Simulation summary

We ran DFT (PBEsol) on Pd3Cu (P6_3/mmc) and found that its frequency of the lowest Γ-point optical mode (negative values denote imaginary frequencies) is 78.80 cm^-1.
When Co3Pt3Ni (R3m) is calculated with EAM (force field), the frequency of the lowest Γ-point optical mode (negative values denote imaginary frequencies) is 38.50 cm^-1.
When SrMg2CrN4 (Pmn2_1) is calculated with SevenNet-0 (machine-learned potential), the frequency of the lowest Γ-point optical mode (negative values denote imaginary frequencies) is 62.76 cm^-1.
When RhCu (I4_1/amd) is calculated with DFT (PBEsol), the frequency of the lowest Γ-point optical mode (negative values denote imaginary frequencies) is 163.9 cm^-1.
When CdHg2S3 (Imm2) is calculated with DFT (PBEsol), the frequency of the lowest Γ-point optical mode (negative values denote imaginary frequencies) is 26.80 cm^-1.
When AuSn2Bi (R3m) is calculated with DFT (PBEsol), the frequency of the lowest Γ-point optical mode (negative values denote imaginary frequencies) is 50.72 cm^-1.
When SrMgAg5 (I-4m2) is calculated with DFT (PBEsol), the frequency of the lowest Γ-point optical mode (negative values denote imaginary frequencies) is 66.68 cm^-1.
When Ga3AlPSb3 (P3m1) is calculated with DFT (PBEsol), the frequency of the lowest Γ-point optical mode (negative values denote imaginary frequencies) is 35.45 cm^-1.
When Ru2CoAl2 (I4/mmm) is calculated with DFT (PBEsol), the frequency of the lowest Γ-point optical mode (negative values denote imaginary frequencies) is 153.1 cm^-1.
When BaPtZn3 (I4mm) is calculated with PET-OMAD-S (machine-learned potential), the frequency of the lowest Γ-point optical mode (negative values denote imaginary frequencies) is 63.59 cm^-1.
When Pb2Sn2SeTe3 (R-3m) is calculated with PET-OMat-S (machine-learned potential), the frequency of the lowest Γ-point optical mode (negative values denote imaginary frequencies) is -28.27 cm^-1.
We ran DFT (PBEsol) on BaSr2Ag6 (P6/mmm) and found that its frequency of the lowest Γ-point optical mode (negative values denote imaginary frequencies) is 48.48 cm^-1.
When SnGeTe3 (P-31m) is calculated with DFT-LDA, the frequency of the lowest Γ-point optical mode (negative values denote imaginary frequencies) is 21.83 cm^-1.
We ran SevenNet-l3i5 (machine-learned potential) on Zr4PdAg (P4/mmm) and found that its frequency of the lowest Γ-point optical mode (negative values denote imaginary frequencies) is 59.65 cm^-1.
When TaNb2C2 (R-3m) is calculated with DFT (PBEsol), the frequency of the lowest Γ-point optical mode (negative values denote imaginary frequencies) is 133.2 cm^-1.
We ran PET-MAD-S 1.6 (machine-learned potential) on Cu2Si (P-62m) and found that its frequency of the lowest Γ-point optical mode (negative values denote imaginary frequencies) is 88.76 cm^-1.
When Hf2FeIn (P4/mmm) is calculated with DFT (PBEsol), the frequency of the lowest Γ-point optical mode (negative values denote imaginary frequencies) is 56.97 cm^-1.
When Cs2TlMnCl6 (Fm-3m) is calculated with DFT (PBEsol), the frequency of the lowest Γ-point optical mode (negative values denote imaginary frequencies) is 29.38 cm^-1.
We ran MACE-MPA-0 (machine-learned potential) on InBiO4 (Cmmm) and found that its frequency of the lowest Γ-point optical mode (negative values denote imaginary frequencies) is 89.21 cm^-1.
When CdHg3ZnTe5 (Imm2) is calculated with Stillinger-Weber (force field), the frequency of the lowest Γ-point optical mode (negative values denote imaginary frequencies) is 30.73 cm^-1.
We ran PET-OMat-S (machine-learned potential) on Sc5Co (C2/m) and found that its frequency of the lowest Γ-point optical mode (negative values denote imaginary frequencies) is 101.5 cm^-1.
We ran DFT (PBEsol) on Ti3Ta2C4 (C2/m) and found that its frequency of the lowest Γ-point optical mode (negative values denote imaginary frequencies) is 134.4 cm^-1.
When Y5InSe4 (I4/m) is calculated with DFT (PBEsol), the frequency of the lowest Γ-point optical mode (negative values denote imaginary frequencies) is 68.50 cm^-1.
When PtAl4Si (R-3m) is calculated with MACE-MPA-0 (machine-learned potential), the frequency of the lowest Γ-point optical mode (negative values denote imaginary frequencies) is 91.93 cm^-1.